Simulation summary

compound  symmetry  system  theory  remark  result
C14 Laves phase Fe₂Nb  -  (101̄1) surface plane, terminated by Nb over 2 Fe  r²SCAN  -  work function Φ 4.04 eV
wurtzite aluminum nitride  P6₃mc, no. 186  nearest-neighbor Sc_Al–Vac_Al pair  HSE  Sc_Al–v_Al can rearrange into a lower defect; v_Al can rearrange into a lower defect  association energy (energy cost of separating the pair) for Sc_Al⁰ + Vac_Al⁺¹ → (Sc_Al-Vac_Al)⁺¹ -0.04 eV; association energy (energy cost of separating the pair) for Sc_Al⁰ + Vac_Al⁰ → (Sc_Al-Vac_Al)⁰ 0.05 eV; association energy (energy cost of separating the pair) for Sc_Al⁰ + Vac_Al⁻¹ → (Sc_Al-Vac_Al)⁻¹ 0.29 eV; association energy (energy cost of separating the pair) for Sc_Al⁰ + Vac_Al⁻² → (Sc_Al-Vac_Al)⁻² 0.25 eV; association energy (energy cost of separating the pair) for Sc_Al⁰ + Vac_Al⁻³ → (Sc_Al-Vac_Al)⁻³ 0.33 eV